First-principles data

DFT (r2SCAN) gives the V_Al–N complex in RhAl in #221 (N coordination: 4 Al + 1 Rh, one Rh atom shifted from Rh site to Al site) (remark: not checked against measurements) an Eb of interstitial N to the vacancy (no ZPE, Eb > 0 for attraction) of 0.14 eV and a binding energy Eb between the vacancy and the N interstitial (zero-point vibrations included, positive if binding is favourable) of 0.14 eV. PBEsol on rescaled r2SCAN geometries gives the V_Ti–N complex in TiSi2 in #70 (N adjacent to 2 Si) (remark: not checked against measurements) an Eb of interstitial N to the vacancy (no ZPE, Eb > 0 for attraction) of 0.60 eV and an Eb(N–vacancy) for interstitial N (positive = bound, incl. r²SCAN ZPE) of 0.62 eV.